When Cs₂CdI₃Cl (space group Immm) is calculated with r²SCAN+rVV10, the mean Bader charge on cesium atoms is 0.83 e, the mean Bader charge on cadmium atoms is 1.02 e, the mean Bader charge on iodine atoms is -0.65 e and the mean Bader charge on chlorine atoms is -0.73 e. When BaAgBi (space group P-6m2) is calculated with r²SCAN+rVV10, the mean Bader charge on barium atoms is 1.32 e, the mean Bader charge on silver atoms is -0.40 e and the mean Bader charge on bismuth atoms is -0.92 e. We ran r2SCAN meta-GGA on ScGa₇ (space group Fm-3m) and found that its mean Bader charge on scandium atoms is 1.42 e and its mean Bader charge on gallium atoms is -0.20 e. We ran r2SCAN meta-GGA on La₃Pd₂Au₄ (space group C2/m) and found that its mean Bader charge on lanthanum atoms is 1.64 e, its mean Bader charge on palladium atoms is -0.76 e and its mean Bader charge on gold atoms is -0.85 e. We ran r²SCAN+rVV10 on RuIBr₂ (space group Amm2) and found that its mean Bader charge on ruthenium atoms is 0.70 e, its mean Bader charge on iodine atoms is -0.04 e and its mean Bader charge on bromine atoms is -0.33 e. When Zr₅AgSb₃ (space group P6₃/mcm) is calculated with r2SCAN meta-GGA, the mean Bader charge on zirconium atoms is 1.16 e, the mean Bader charge on silver atoms is -1.07 e and the mean Bader charge on antimony atoms is -1.57 e. When Sr₂Sb₂O₅ (space group Pnma) is calculated with r2SCAN meta-GGA, the mean Bader charge on strontium atoms is 1.65 e, the mean Bader charge on antimony atoms is 1.78 e and the mean Bader charge on oxygen atoms is -1.37 e. We ran r²SCAN+rVV10 on C₆H₁₂CuN₂O₈ (space group Fdd2) and found that its mean Bader charge on nitrogen atoms is -1.23 e, its mean Bader charge on hydrogen atoms is 0.37 e, its mean Bader charge on copper atoms is 1.30 e, its mean Bader charge on carbon atoms is 1.12 e and its mean Bader charge on oxygen atoms is -1.25 e.